Simulation summary

Crystal  Space group  Case  Method  Remark  Result
GaAs  No. 216  silicon on the arsenic sublattice at the As-core 90° Shockley partial dislocation, Burgers vector 1/6⟨112⟩, line along ⟨110⟩, glide plane (111), core structure: glide set, with the double-period reconstruction, one defect per 16.0 Å of line  r2SCAN  this method missed its lab check in Si; includes the potential of a charged line, which depends on the cell  E$_b$ to the dislocation (E$_b$ > 0 attractive), E$_F$ − E$_{VBM}$ = 0.2 eV 0.89 eV; E$_b$ to the dislocation (E$_b$ > 0 attractive), E$_F$ − E$_{VBM}$ = 0.82 eV 0.89 eV
HI* + O* -> OH* + I* step on the Rh(111) slab  -  -  harmonic transition-state theory on r2SCAN+rVV10//rev-vdW-DF2  the same calculation in rev-vdW-DF2 missed its lab check on barriers; a lower minimum lies just before the saddle; the slab's lower magnetic state isn't used  log10(k$_f$/s⁻¹) at 200 °C, per site at unit coverages 13.0; log10(k$_f$/s⁻¹) at 300 °C, per site at unit coverages 13.0; log10(k$_f$/s⁻¹) at 400 °C, per site at unit coverages 12.9
H-covered Si(001)-2×1  -  band of the bend of SiH bonded to three Si (mixed with the rock of BH2 bonded to Ge and Si; the lower in wavenumber of 2 such; one mode per cell) at the reacting site after the step BH3(g) + H* → BH2* + H2(g) (at a surface Ge atom next to Si), 2.4 nm² cell  PBEsol  not checked against measurements; the product may have lower forms; rough, from few k-points  absolute IR intensity A per cell (E ∥ surface, both directions summed) 67 km/mol
pair of neutral Ge and Tc atoms in vacuum  -  lowest electronic state found, positive if the Tc end is positive  scalar-relativistic r2SCAN  -  electric dipole moment μ(r = 1.3 Å) 0.90 D; electric dipole moment μ(r = 1.4 Å) 0.76 D; electric dipole moment μ(r = 1.5 Å) 1.03 D; electric dipole moment μ(r = 1.6 Å) 0.70 D; electric dipole moment μ(r = 1.8 Å) 1.50 D; electric dipole moment μ(r = 2 Å) 1.87 D
surface reaction CH$_3$CH$_2$CH$_2$* → CH$_3$CH$_2$CH* + H* on the Si-terminated PtSi(011) surface (axes b < a < c)  -  -  rev-vdW-DF2  the barrier may be too low, as DFT didn't follow the whole path  C-H bond length in the transition state (breaking bond) 1.87 angstrom; rigid-slab imaginary frequency at the first-order saddle point, given as a positive number 580 1/cm; q$_{ads}$(TS), net Bader charge -0.61 e; ZPE(TS) − ZPE(reactant state) -0.15 eV
Ru(0001) (one adatom)  -  reaction Ru* + Hacac(g) → Ru(acac)* + 0.5 H2(g) at the added Ru atom (originally bonded to 3 Ru), 1.57 nm² cell  r2SCAN+rVV10  not checked against measurements; its electronic state is in doubt  reaction energy of the ligand's uptake -1.86 eV
the aqueous oxidation of the Si-Ge bond of SiH(OH)2-GeH3 (a cluster model of SiGe) by HO2⁻  -  3 further explicit waters, etchant at 1 mol/L, multistep oxidation  LC-ωPBE-D3(BJ)/SMD//B3LYP-D4  this method missed its lab check  relative Gibbs energy of the pre-reactive complex (25 °C, separated reactants as zero) -11.8 kJ mol⁻¹; free energy of the Si–O bond-forming transition state TS1 relative to the isolated reactants at 25 °C 24.4 kJ mol⁻¹; free energy of the adduct intermediate relative to the isolated reactants at 25 °C 8.3 kJ mol⁻¹; free energy of the second transition state (formation of the Ge-O bond, cleavage of the Si-Ge and O-O bonds and hydrogen transfer) with respect to the isolated reactants at 25 °C 41.0 kJ mol⁻¹; ΔG of the product complex vs. separated reactants (25 °C) -478.9 kJ mol⁻¹
freestanding (100)-oriented HfO$_2$ thin film 6 cation layers thick, cut from the ferroelectric orthorhombic Pca2_1 phase  -  polar axis c, 1×2 cell, bare, doped with 2 N for O and 1 O vacancy per 51 Å² cell, dopants in the outermost cation layer  PBEsol on r2SCAN+rVV10 geometries  the same calculation in r2SCAN+rVV10 missed its lab check; the doped film is only metastable; the doped film is only metastable with the dopants in the middle  energy of segregation from the center of the slab (negative if exothermic) -0.473 eV per N
a-InGaZnO$_4$ model prepared by cooling at 270 K/ps  -  Ga atom (bonded to 4 O; 3.44 Å from the defect) at interstitial H (charge +1; as a hydroxyl; nearest metals Ga at 2.3 Å, Zn at 2.5 Å, Zn at 2.6 Å, Ga at 2.6 Å and Zn at 2.8 Å)  r2SCAN  such values missed their lab check; a learned potential made the glass; includes a lasting rearrangement of the glass  ⁷¹Ga QCC (C_Q) 10.5 MHz; asymmetry parameter η of the electric field gradient tensor 0.86
Si$_2$ on the Al/Ni-terminated (110) surface of NiAl  -  -  optB88-vdW//rev-vdW-DF2  the same calculation in rev-vdW-DF2 missed its lab check  formation energy (reference species: SiH$_4$(g), H$_2$(g)) 0.05 eV
dehydrated amorphous SiO$_2$ with strained, exposed Si sites and 1.4 free OH/nm²  -  C atom (in C5HF6O2; bonded to O and 2 C; one of 2 alike) of reacted hexafluoroacetylacetone (enol) (split into C5HF6O2 (on Si) and H (on O)), coverage 0.69 per nm²  r2SCAN on r2SCAN+rVV10 geometries  one small patch, and a learned potential made the glass; the surface is metastable, as it has a lower form; other products may be lower  Q$_{Bader}$ of C (ground state) 1.10 e; net Bader charge of the core-ionized carbon atom, core-hole charge included -0.03 e; increase in the adsorbate's Bader electron population with the core hole (an overestimate of the charge transfer) 0.09; range (max − min) of C 1s shifts over like atoms in the initial-state approximation 0.28 eV
amorphous Ga2O3  -  Ga atom (neighbours O at 1.86, 1.88, 1.89, 1.93 and 2.06 Å; nearest metal Ga at 2.88 Å), defect-free, quenched sample 2  HSE06 ΔSCF on r2SCAN geometries  not checked against measurements; a learned potential made the glass  XPS chemical shift ΔE$_b$ of the Ga 2p level relative to its mean in the defect-free film -0.20 eV
bare TiN(100)  -  surface N atom (bonded to 5 Ti, and to Al of the adsorbate; 0.1 Å above the adsorbate-free surface's top heavy atom) beside intact adsorbed AlMe3, coverage 0.86 per nm²  r2SCAN+rVV10  -  minimum bond distance r$_{min}$(N–Ti) 2.18 angstrom; longest N–Ti bond 2.19 angstrom; N–Al bond length to the adsorbate 1.94 angstrom
second transition state for hydrolysis of the Si–O bond in the SiO$_2$ cluster model Si(OH)$_3$-OSiH$_3$ in water  -  no further explicit waters, etchant at 1 mol/L, associative path; at this point: Si-O breaks and H transfer  ωB97M-V/SMD//B3LYP-D4  -  Wiberg bond index of the Si–O bond to the leaving group 0.36; charge of the central Si in Knizia's intrinsic atomic orbital scheme 1.91 e; IAO charge on the leaving O -0.97 e
pair of neutral H and V atoms in vacuum  -  lowest electronic state found, relative to the separate atoms  scalar-relativistic LDA  not checked against measurements  interaction energy ΔE$_{int}$ at 1.2 Å -0.835 eV; interaction energy ΔE$_{int}$ at 1.3 Å -1.837 eV
α-Al$_2$O$_3$  No. 167  point defect Ar$_{i}$, with the pure elements as reservoirs  HSE06  a lower state may be missing; the guest may have taken a host atom's site; not checked against measurements  formation energy at the VBM for charge state +2 7.54 eV
Mn_Al at the Σ3 (112)[1$\bar{1}$0] STGB in CsCl-type RhAl  -  substituting on the most open Al site, one solute atom per 0.87 nm²  r2SCAN  not checked against measurements  segregation energy relative to a substitutional site in bulk RhAl (negative = favorable segregation) 0.14 eV
one Mo atom on free-standing monolayer 1H-MoSe2 with one Mo vacancy  -  -  r2SCAN+rVV10  not checked against measurements; leaving the opening costs more  through-plane migration barrier across the sheet from the deepest site 7.68 eV
•Si≡Si3 defect near the Al$_2$O$_3$/Si(001) interface  -  0.5 Å into the Si from interface 2, the lower (001) face of Si against Al2O3, total charge 0, reaction: Si• + HF → Si-F + H  LC-ωPBE  one path at one site in one model; the released atom ends up bonded, not free; an end point may not be fully relaxed; the path dips below its end; the products have a lower arrangement; not checked against measurements  energy of the reaction-path end point relative to the neutral dangling bond and HF at infinite separation -0.35 eV
the aqueous equilibrium [MoO2(OH)2(H2O)] + H3PO4 ⇌ [MoO2(H2PO4)(OH)(H2O)2]  -  ligand, in any protonation state: phosphate  ωB97M-V/SMD//B3LYP-D4 with 12 explicit outer waters plus a DLPNO-CCSD(T) correction found without them  not checked against measurements, and ωB97M-V/SMD's mean absolute error on binding constants is 1.8 log units  logarithm of the equilibrium constant (log_10 K) at 25 °C 4.5
reaction of [Ge(H$_2$PO$_4$)(OH)$_3$(H$_2$O)] with H$_3$PO$_4$ in water to give [Ge(H$_2$PO$_4$)$_2$(OH)$_2$(H$_2$O)] and H$_2$O  -  ligand, in any protonation state: phosphate  ωB97M-V/SMD//B3LYP-D4 with 12 explicit outer waters  not checked against measurements, and ωB97M-V/SMD's mean absolute error on binding constants is 1.8 log units; a species may have a lower form  logarithm of the equilibrium constant (log_10 K) at 25 °C 1.8; standard Gibbs free energy of reaction at 25 °C -10.2 kJ mol⁻¹
a-MoO$_3$ surface (4.1 OH nm⁻²) representing the native oxide of molybdenum  -  aniline adsorbed, 1.46 nm² cell, gas at 10 Pa  transition-state theory on r2SCAN+rVV10  not checked against measurements; an electron probably moves on adsorption; one patch of a glass that a learned potential made; the adsorbed molecule is an ion  log10 θ$_{eq}$ of the intact molecule at 250 °C, neglecting reactions -2.3
Cu  No. 225  in compression along [100], other stresses relaxed  r2SCAN  -  relative volume change at 0.8% compressive strain -0.1 %; relative volume change at 2% compressive strain -0.3 %; relative volume change at 4% compressive strain -0.4 %; relative volume change at 6% compressive strain -0.5 %; relative volume change at 7% compressive strain -0.5 %; relative volume change at 7.5% compressive strain -0.5 %
t-Hf$_{0.5}$Zr$_{0.5}$O$_2$:Dy (P42/nmc) with 18.8% Dy on the cation sublattice and 4.69% charge-compensating V_O on the O sublattice  -  stress-free, one quasi-random Hf13Zr13Dy6O61 cell  r2SCAN+rVV10  the tetragonal cell is distorted, and is tetragonal only on average; nearer to cubic than to tetragonal  V per cation 33.89 Å³
amorphous phase of In-Ga-Zn-O with 1:3:2 cation stoichiometry  -  O atom (neighbours Ga at 1.88 Å (which has 3 O), Ga at 1.88 Å (4 O), Zn at 1.96 Å (4 O); 2.75 Å from the defect) at an O vacancy (charge +1; the missing O was bonded to 3 In and 1 Ga; nearest metals Ga at 1.8 Å, In at 2.4 Å, In at 2.5 Å, In at 2.6 Å and Zn at 3.0 Å)  r2SCAN  not checked against measurements; a learned potential made the glass; this form is never the stable one in HSE06  one-third of the trace of the ¹⁷O hyperfine tensor -71.7 MHz; ¹⁷O hyperfine coupling A$_{xx}$ (smallest-magnitude principal value) -62.3 MHz; intermediate-magnitude ¹⁷O A-tensor principal component -62.7 MHz; principal ¹⁷O hyperfine coupling constant of largest magnitude -90.1 MHz
Cu$_2$O(100) with 5.6 bridging OH per 100 Å² (model for the native oxide on copper)  -  reaction Hf(NMe2)4 → Hf(NMe2)3* + NMe2* (Hf(NMe2)4 = tetrakis(dimethylamido)hafnium) at a full inhibitor layer of ethanol (bound by EtOH + OH* → C2H5O* + H2O; 5.6 per nm²), 1.43 nm² cell  r2SCAN+rVV10  not checked against measurements; a surface atom is drawn up, over an unknown barrier; from a constrained structure, not a true saddle  E$_{TS}$ relative to the separated reactants 3.48 eV; activation barrier relative to the adsorbed state 4.07 eV
clean (111) surface of bixbyite Y$_2$O$_3$  -  top Y atom (originally bonded to 5 O) carrying 3 hfac (the surface has 3 H on its O atoms), 1.94 nm² cell  r2SCAN+rVV10  a state may be metastable  Bader net atomic charge (NAC) of Y 2.22 e; total Bader charge of the ligands -2.79 e; distance the Y atom is displaced outwards 0.04 angstrom; smallest bond length linking the yttrium atom to the surface 2.13 angstrom; number of bonds still linking the Y atom to the surface 4
formation of NH$_2$NH* and H* from N$_2$H$_4$* on the Mo(110) slab with Cp preadsorbed at a surface density of 2.3 nm⁻²  -  1.75 nm² cell  harmonic transition-state theory on RPBE//rev-vdW-DF2  the barrier may be too high, as the path starts above the reactants' lowest state  log10 k$_{fwd}$ (s⁻¹) at 200 °C 6.4; log10 k$_{fwd}$ (s⁻¹) at 300 °C 7.5; log10 k$_{fwd}$ (s⁻¹) at 400 °C 8.3; log10(k$_{rev}$/s⁻¹) at 300 °C, per site at unit coverages -4.3
Cl⁻ attack on a Ga(OH)$_2$(H$_2$O)-NHGa(OH)$_2$(H$_2$O) cluster representing GaN with Ga–N bond rupture in aqueous medium  -  3 further explicit waters, etchant at 1 mol/L, a path on which the metal first binds the new group  LC-ωPBE-D3(BJ)/SMD//B3LYP-D4  this method missed its lab check; the change with temperature is unreliable; the metal has fewer neighbors than in many solids, so may react far more easily than its film; the metal may hold too few waters; ωB97M-V's barriers on metals are below measured ones; forms with a further bridge, which can be much lower, were left out  decadic logarithm of the Eyring–Polanyi rate per bond in s⁻¹ at 80 °C with etchant at 1 mol dm⁻³ 4.1
freestanding ($\bar{1}$11)-oriented monoclinic Hf$_{0.5}$Zr$_{0.5}$O$_2$ (P21/c) thin film with a thickness of 10 cation layers  -  Hf and Zr in alternate planes, bare  one-shot HSE06 on r2SCAN+rVV10 orbitals and geometries  not checked against measurements; the k-mesh can miss a band edge  IP (surface with the higher vacuum level) 7.59 eV; ionisation potential referenced to the lower of the two faces' vacuum levels 7.54 eV; depth of the conduction band minimum below the higher of the two surface vacuum levels 2.51 eV; electron affinity relative to the lower of the film's two vacuum levels 2.46 eV; calculated energy gap (counting any surface states) 5.08 eV
CNH on the Co/Si-terminated (110) surface of CoSi$_2$  -  -  rev-vdW-DF2  -  net charge of the adsorbed species by Bader analysis -0.14 e; adsorption-induced work function change at a coverage of one adsorbate per 1.21 nm² -0.57 eV; ω$_{max}$ of the adsorbate (harmonic) 3628 1/cm
breaking of the Hf-O bond in a cluster model of HfO$_2$, Hf(OH)$_3$-OHf(OH)$_3$, on reaction with OH⁻ in the aqueous phase  -  2 further explicit waters, etchant at 1 mol/L, hydrolysis  r2SCAN-D4/SMD//B3LYP-D4  this method missed its lab check; the change with temperature is unreliable; the metal has fewer neighbors than in many solids, so may react far more easily than its film; the metal may hold too few waters; ωB97M-V's barriers on metals are below measured ones; forms with a further bridge, which can be much lower, were left out  decadic logarithm of the Eyring–Polanyi rate per bond in s⁻¹ at 80 °C with etchant at 1 mol dm⁻³ 5.2